{"compound": "HgMgBaF₆", "space_group": "Imma", "method": "DFT (r2SCAN)", "5p-projected electron count per Ba site in the occupied bands": 6.0, "occupied Ba 5p band center relative to the valence band maximum [eV]": -9.09, "5d-projected electron count per Hg site in the occupied bands": 9.9, "occupied Hg 5d band center relative to the valence band maximum [eV]": -3.58, "2p-projected electron count per F site in the occupied bands": 5.8, "occupied F 2p band center relative to the valence band maximum [eV]": -1.76}
{"compound": "SnCu₂LaN", "space_group": "Cmcm", "method": "DFT (r2SCAN)", "EFG tensor eigenvalue V_zz for La [×10²¹ V/m²]": 22.4, "La quadrupolar asymmetry parameter η_Q": 0.40, "La NQCC (absolute value) [MHz]": 111, "max. NQR freq. (La) [MHz]": 23.5, "EFG tensor eigenvalue V_zz for Cu [×10²¹ V/m²]": -5.64, "Cu quadrupolar asymmetry parameter η_Q": 0.81}
{"compound": "Ga₄ZnAg₄", "space_group": "I4/mmm", "method": "DFT (r2SCAN)", "formation energy [eV atom⁻¹]": 0.06}
{"compound": "Fe₃Si", "space_group": "Pm3̄m", "method": "DFT (r2SCAN)", "unscreened Drude plasma energy [eV]": 5.49, "lowest volume plasmon energy E_p [eV]": 20.14, "plasmonic figure of merit −ε′/ε″ at 633 nm": 0.18, "α_s (opaque sample) [%]": 39, "visible transmittance T_vis at a film thickness of 10 nm [%]": 20, "mean imaginary part of the interband dielectric function from 800 to 2500 nm": 27}
{"compound": "alpha-ThCl₄", "method": "hybrid DFT (HSE06)", "theoretical smallest valence-to-conduction band separation at the same k-point [eV]": 5.40, "bandgap calculated with spin–orbit coupling (SOC) [eV]": 5.36, "theoretical min. direct gap (incl. SOC) [eV]": 5.41}
{"compound": "MnAlSiO5", "space_group": "Pnnm", "method": "r2SCAN+U shifted to the HSE06 gap", "refractive index at 589 nm for light polarized along a": 1.70, "RI at 589 nm (along b)": 1.78, "index of refraction for c-polarized light (589 nm)": 1.83}
{"compound": "CrSc₂Rb₃Te₆", "space_group": "C2/m", "method": "r2SCAN+rVV10", "m*_DOS (electrons) [m₀]": 2.0, "N_C (300 K) [cm^-3]": 7.3e+19, "gap to the next-higher conduction band in the same spin channel [eV]": 0.04, "energy offset to the CBM of the other spin channel [eV]": 0.35, "hole mass [m₀]": 0.47, "m_h* (DOS) [m₀]": 0.61}
{"compound": "Ir₂RhYB₂", "space_group": "Cmmm", "method": "DFT (r2SCAN)", "formation energy [eV atom⁻¹]": -0.77}
{"compound": "Al₃Pt₂Y", "space_group": "P6/mmm", "method": "DFT (r2SCAN)", "remark": "metallic, and in good metals electrons carry most of the heat", "Pugh's ratio B/G": 2.01, "P-wave velocity V_P [km/s]": 5.19, "transverse wave speed c_T [km/s]": 2.84, "Debye-averaged speed of sound [km/s]": 3.17, "characteristic Debye temperature Θ [K]": 363, "glass limit of κ_lat [W/(m K)]": 0.89}
{"compound": "Sn₂Au₂CaBa", "space_group": "P3̄m1", "method": "DFT (r2SCAN)", "5p-projected electron count per Sn site in the occupied bands": 3.6, "band center ε_5p − E_F of occupied Sn states [eV]": -2.29}
{"compound": "Al₂Ti₅", "space_group": "C2/m", "method": "DFT (r2SCAN)", "remark": "metallic, and in good metals electrons carry most of the heat", "Pugh's ratio B/G": 1.78, "P-wave velocity V_P [km/s]": 6.84, "transverse wave speed c_T [km/s]": 3.88, "Debye-averaged speed of sound [km/s]": 4.31, "characteristic Debye temperature Θ [K]": 502, "glass limit of κ_lat [W/(m K)]": 1.2}
{"compound": "Al₂Ni₄TiHf", "space_group": "P4/mmm", "method": "DFT (r2SCAN)", "compression modulus [GPa]": 177}